DFT results

Formula  Symmetry  Theory  Computed band gap [eV]
TaSbO5  Pm, No. 6  HSE06@PBE  2.72